First-principles data

- hydroxylated monoclinic HfO2(-111), with 2.3 terminal OH and 2.3 bridging OH per nm², Cl atom (in Cl2P; bonded to P) of reacted PCl3 (split into Cl2P (on Hf and O) and Cl (on Hf)), coverage 0.76 per nm²: r2SCAN on r2SCAN+rVV10 geometries (remark: other products may be lower) Bader charge on Cl in the ground state -0.55 e, Bader charge on core-ionised Cl, counting the hole's positive charge 0.10 e, core-hole-induced increase in the adsorbate's Bader electron count (overestimates CT) 0.18